First-principles data

With the study of doping limits (r²SCAN+rVV10, against HSE06's band edges), we obtain for Mg2CdSe3 [Cc] an upper limit of the Fermi level under n-type doping, measured down from the CBM of -0.30 eV, a p-type pinning energy relative to the VBM of 0.25 eV and a larger of the n-type and p-type doping limits of 0.25 eV.
Calculations on full-Heusler Sr2AuBi with the study of doping limits (r²SCAN+rVV10, against HSE06's band edges) yield an upper limit of the Fermi level under n-type doping, measured down from the CBM of -0.31 eV, a p-type pinning energy relative to the VBM of -0.06 eV and a larger of the n-type and p-type doping limits of -0.06 eV.
Calculations on 4H-SiC [P63mc] with the study of doping limits (r²SCAN, against HSE06's band edges) yield an upper limit of the Fermi level under n-type doping, measured down from the CBM of -1.26 eV and a p-type pinning energy relative to the VBM of -0.67 eV.
Calculations on orthorhombic Ba2In2O5 with the study of doping limits (r²SCAN, against HSE06's band edges) yield an upper limit of the Fermi level under n-type doping, measured down from the CBM of -0.32 eV, a p-type pinning energy relative to the VBM of 0.23 eV and a minimum of the electron and hole doping limits of -0.32 eV.
With the study of doping limits (r²SCAN+rVV10, against HSE06's band edges), we obtain for ZnAlAsSe [R3m] an upper limit of the Fermi level under n-type doping, measured down from the CBM of 0.58 eV, a p-type pinning energy relative to the VBM of 0.36 eV and a minimum of the electron and hole doping limits of 0.36 eV.
Calculations on Ba2CuScO4 [P4/mmm] with the study of doping limits (r²SCAN+rVV10, against HSE06's band edges) yield an upper limit of the Fermi level under n-type doping, measured down from the CBM of 0.834 eV and a p-type pinning energy relative to the VBM of 0.54 eV.
With the study of doping limits (r²SCAN, against HSE06's band edges), we obtain for anatase TiO2 an upper limit of the Fermi level under n-type doping, measured down from the CBM of -0.94 eV and a p-type pinning energy relative to the VBM of 1.74 eV.
With the study of doping limits (r²SCAN, against HSE06's band edges), we obtain for Si2BAs [I-42d] an upper limit of the Fermi level under n-type doping, measured down from the CBM of -0.44 eV, a p-type pinning energy relative to the VBM of -0.01 eV and a larger of the n-type and p-type doping limits of -0.01 eV.
With the study of doping limits (r²SCAN+rVV10, against HSE06's band edges), we obtain for Hg3BeTe4 [P-43m] an upper limit of the Fermi level under n-type doping, measured down from the CBM of 0.11 eV, a p-type pinning energy relative to the VBM of -0.44 eV and a minimum of the electron and hole doping limits of -0.44 eV.
Calculations on perovskite CdHfO3 with the study of doping limits (r²SCAN, against HSE06's band edges) yield an upper limit of the Fermi level under n-type doping, measured down from the CBM of 0.39 eV and a p-type pinning energy relative to the VBM of 2.10 eV.
With the study of doping limits (r²SCAN, against HSE06's band edges), we obtain for CdZnGe2P4 [I-4] an upper limit of the Fermi level under n-type doping, measured down from the CBM of 0.25 eV and a p-type pinning energy relative to the VBM of 0.13 eV.
Calculations on DyBiTe3 [R3m] with the study of doping limits (r²SCAN+rVV10, against HSE06's band edges) yield an upper limit of the Fermi level under n-type doping, measured down from the CBM of 0.44 eV and a p-type pinning energy relative to the VBM of -0.03 eV.
With the study of doping limits (r²SCAN, against HSE06's band edges), we obtain for wurtzite GaAs [P63mc] an upper limit of the Fermi level under n-type doping, measured down from the CBM of -0.25 eV and a p-type pinning energy relative to the VBM of -0.99 eV.
With the study of doping limits (r²SCAN+rVV10, against HSE06's band edges), we obtain for olivine-type Mg2SiSe4 an upper limit of the Fermi level under n-type doping, measured down from the CBM of 0.82 eV and a p-type pinning energy relative to the VBM of -0.05 eV.
With the study of doping limits (r²SCAN, against HSE06's band edges), we obtain for spinel Y2CdSe4 an upper limit of the Fermi level under n-type doping, measured down from the CBM of -0.80 eV and a p-type pinning energy relative to the VBM of 0.21 eV.
Calculations on 10H-ZnS with the study of doping limits (r²SCAN, against HSE06's band edges) yield an upper limit of the Fermi level under n-type doping, measured down from the CBM of 0.15 eV, a p-type pinning energy relative to the VBM of -0.32 eV and a larger of the n-type and p-type doping limits of 0.15 eV.